Computed values

1. bare monoclinic ZrO2(-111), surface Zr atom (bonded to 6 O, and to O of the adsorbate; 1.3 Å below the adsorbate-free surface's top heavy atom) beside intact adsorbed H2O2, coverage 0.75 per nm²: r²SCAN ΔSCF on r²SCAN+rVV10 geometries (remark: its lab check passed, but had no case like this; its calibration, in a metal, may not carry over; at best metastable, as a reacted form is lower; less sure for a transition metal in a compound) Zr 3d5/2 binding energy (referenced to the vacuum level of the adsorbate-free surface, calibrated to one measured line) 186.73 eV
2. anatase TiO2 supercell of 16 formula units with 1 P substituting for Ti and 1 N for O, most stable of the configurations tested, unstressed, P1 space group, axes in the ideal anatase setting with a ≤ b: LDA (remark: the same calculation in r2SCAN+rVV10 missed its lab check; the cell is polar, so this may be a frozen ferroelectric's response) polar soft-mode frequency ωSM along a 263 1/cm, soft-mode frequency along the b axis 237 1/cm, frequency of the soft mode polarized along c 334 1/cm, ratio of the soft-mode dielectric strength to the ionic permittivity along a 0.12, relative contribution of the soft mode to the lattice dielectric constant along b 0.14, soft-mode fraction of the ionic dielectric constant along c 0.10
3. the reactant complex of the gas-phase abstraction Ta(CH3)3Cl2 + H → Ta(CH2)(CH3)2Cl2 + H2, doublet: r²SCAN-D4//ωB97X-D3(BJ) (remark: not checked against measurements) enthalpy relative to the separated reactants at 298 K -2.1 kJ mol⁻¹
4. α-quartz SiO2(0001) with 9.7 geminal silanols per nm², Cl-substituted at 9.7 OH sites per nm², one impact of a neutral 25 eV Ar atom, incidence along the surface normal, impact parameter 1.93 Å with respect to Cl at height 0.7 Å and 0.54 Å with respect to O at depth 1.4 Å, surface temperature 0 K, depth counted downward from the top host atom: r²SCAN molecular dynamics (remark: the total energy wasn't well conserved; one trajectory, not a mean) Ek(slab) after 39.6 fs 4.64 eV, Ek(slab) after 116.7 fs 9.97 eV, Ek(slab) after 228.9 fs 9.46 eV, Ek(slab) after 354.8 fs 5.68 eV, Ek(slab) after 518.5 fs 4.52 eV
5. half-monolayer (2×1) phase of O in triply coordinated sites on W(110), Si atom (in SiH3; bonded to 3 H, and to 3 W of the surface) of the adsorbed product of the step SiH3(NiPr2) → SiH3* + NiPr2*, adsorbed at an areal density of 0.88/nm²: r²SCAN on r²SCAN+rVV10 geometries (remark: the product may have lower forms) Si Bader charge (ground state) 1.61 e, Bader charge of Si with the core hole (hole charge included) 0.72 e, change in adsorbate Bader electron population from the ground state to the core-hole state (overestimates electron transfer) 0.98
6. CH3 adsorbed on the Rh(111) surface precovered with 3.0 × 10^14 PF3/cm², in-plane cell area 1.01 nm²: RPBE//rev-vdW-DF2 (remark: the same calculation in rev-vdW-DF2 missed its lab check on clean surfaces) chemisorption or physisorption energy (negative if bound) -1.33 eV, coverage-induced change in adsorption energy from the clean surface (positive if weaker) 0.09 eV
7. clean Cu(100) surface, Zn atom (in C2H5Zn; bonded to C, and to 4 Cu of the surface) of the adsorbed product of the step ZnEt2 → ZnEt* + Et*, adsorbed at an areal density of 0.99/nm²: PBEsol ΔSCF on r²SCAN+rVV10 geometries (remark: its lab check passed, but had no case like this; its calibration, in a metal, may not carry over; the product may have lower forms) Zn 2p3/2 binding energy (referenced to the Fermi level, calibrated to one measured line) 1021.15 eV
8. XeF2 on clean In0.5Ga0.5As(110), adsorbed without dissociation, 0.69/nm²: ωB97M-V//r²SCAN+rVV10 (remark: the same calculation in r2SCAN+rVV10 missed its lab check; the alloy is an ordered stand-in; at best metastable, as a reacted form is lower in r2SCAN+rVV10) E_slab+ads − E_slab − E_ads,free -0.63 eV
9. aqueous equilibrium [Ce(H2O)9]⁴⁺ + SO4²⁻ ⇌ [Ce(SO4)(H2O)7]²⁺ + 2 H2O, ligand, in any protonation state: sulfate: PBE0-D3(BJ)/SMD//B3LYP-D4 with 12 explicit outer waters (remark: the same calculation in ωB97M-V/SMD missed its lab check; the method's mean absolute error on like measurements is 3.3 log units) log stability constant (log₁₀ K) at 25 °C 9.9
10. Ga-Zn-O in the amorphous phase (Ga:Zn at. ratio 1:2), O atom (neighbours Ga at 1.84 Å (which has 4 O), Zn at 1.89 Å (4 O), Zn at 1.92 Å (4 O); H at 2.26 Å; 2.26 Å from the defect) at interstitial H (charge -1; as H on metal; nearest metals Ga at 1.5 Å, Ga at 2.6 Å, Zn at 2.9 Å, Zn at 3.0 Å and Ga at 3.1 Å): r²SCAN ΔSCF (remark: not checked against measurements; a learned potential made the glass; usually not the lowest form at this charge; includes a lasting rearrangement of the glass; without the cell's charged background, about 0.2 eV higher per unit of positive charge) XPS chemical shift ΔEb of the O 1s level relative to its mean in the defect-free film -0.44 eV
11. wurtzite GaN [P63mc], Fe on Ga's site next to Zn on Ga's site, charge -1, spin 5/2, about Cs symmetry, nucleus: Zn with 4 N at 2.02 to 2.03 Å, part of the defect, 3.17 Å from the atom with the most spin: DD-PBE0 on HSE06 geometries ⁶⁷Zn electric quadrupole coupling e²qQ/h 3.33 MHz, atomic spin population (Voronoi partitioning) 0.013 electrons
12. one In atom on a suspended 1H-MoS2 monolayer having a single upper-face S vacancy, with 4% biaxial tensile strain: rev-vdW-DF2 on r²SCAN+rVV10 geometries (remark: the same calculation in r2SCAN+rVV10 missed its lab check) energy at the most stable site relative to an adatom on the pristine sheet -0.57 eV, energy at the top of the pass-through path measured from the adatom state on the pristine monolayer 3.88 eV